DFT results

When Be$_{3}$B$_{2}$O$_{6}$ (P31m) is calculated with r²SCAN, the D$_{calc}$ is 3.04 g/cm^3 and the cohesive energy E$_{c}$ is 6.51 eV atom⁻¹.
We ran r²SCAN on CaPtAu$_{2}$Si (P4/nmm) and found that its D$_{calc}$ is 10.94 g/cm^3, its cohesive energy E$_{c}$ is 4.53 eV atom⁻¹ and its density of states at the Fermi energy is 0.19 per eV per atom.
We ran r²SCAN on LaCu3Zn2 (P6/mmm) and found that its D$_{calc}$ is 7.73 g/cm^3, its energy relative to competing phases is 33 meV atom⁻¹, its cohesive energy E$_{c}$ is 3.31 eV atom⁻¹ and its density of states at the Fermi energy is 0.54 per eV per atom.
When RbMnCl4 (P21/c) is calculated with r²SCAN+U+rVV10, the D$_{calc}$ is 2.94 g/cm^3 and the energy relative to competing phases is 54 meV atom⁻¹.
We ran r²SCAN on SrMg$_{2}$(PO$_{4}$)$_{2}$ (P$\bar{3}$) and found that its D$_{calc}$ is 2.91 g/cm^3, its energy relative to competing phases is 24 meV atom⁻¹ and its cohesive energy E$_{c}$ is 5.60 eV atom⁻¹.
We ran r²SCAN on LaLu$_{2}$AcTe$_{6}$ (Amm2) and found that its D$_{calc}$ is 7.27 g/cm^3, its energy relative to competing phases is 3 meV atom⁻¹ and its cohesive energy E$_{c}$ is 4.71 eV atom⁻¹.
When Sr$_{2}$AlPaO$_{6}$ (I4/m) is calculated with r²SCAN, the D$_{calc}$ is 6.60 g/cm^3 and the cohesive energy E$_{c}$ is 6.53 eV atom⁻¹.
We ran r²SCAN+U on Pb2CoTiO6 (I4mm) and found that its D$_{calc}$ is 7.66 g/cm^3, its energy relative to competing phases is 131 meV atom⁻¹ and its density of states at the Fermi energy is 0.38 per eV per atom.
When V$_{4}$S$_{9}$I$_{4}$ (P4/nmm) is calculated with r²SCAN+rVV10, the D$_{calc}$ is 3.53 g/cm^3, the energy relative to competing phases is -13 meV atom⁻¹ and the cohesive energy E$_{c}$ is 3.90 eV atom⁻¹.
When Ti$_{3}$NiSi$_{8}$ (Amm2) is calculated with r²SCAN, the D$_{calc}$ is 4.12 g/cm^3, the energy relative to competing phases is 37 meV atom⁻¹, the cohesive energy E$_{c}$ is 5.13 eV atom⁻¹ and the density of states at the Fermi energy is 0.24 per eV per atom.
We ran r²SCAN on ilmenite-type MgSnO$_{3}$ and found that its D$_{calc}$ is 5.62 g/cm^3, its energy relative to competing phases is 2 meV atom⁻¹ and its cohesive energy E$_{c}$ is 5.01 eV atom⁻¹.
When LiN$_{3}$ (C2/m) is calculated with r²SCAN+rVV10, the D$_{calc}$ is 1.95 g/cm^3 and the cohesive energy E$_{c}$ is 4.22 eV atom⁻¹. Measurements on LiN3 (C2/m) find a density of 1.83 g/cm³ (monoclinic).